Computed values

At the rev-vdW-DF2 level, I-precovered Ru(0001) (5.9 I per nm²) with adsorbed RuO (1.02 nm² surface supercell) shows a d_min(Ru_ads-Ru_surf) of 2.29 Å, a d_min(O–Ru), adsorbate O to surface Ru of 1.95 Å and a Ru–O bond distance in the adsorbate of 1.86 Å.